Computed values

According to DD-PBE0 on HSE06 geometries, a Mo(i) center in baddeleyite-type hafnium oxide (charge -1, spin 1/2, about C1 symmetry, nucleus: Mo with 5 O at 2.12 to 2.36 Å and 3 Hf at 2.53 to 2.82 Å, part of the defect and with the most spin) (remark: transition-metal guests' couplings missed their lab check; the orbital term is left out, and may be large) has an isotropic ⁹⁵Mo hyperfine coupling a of 72.0 MHz and an axial ⁹⁵Mo hyperfine coupling b (A∥ = a + 2b) of 26.0 MHz.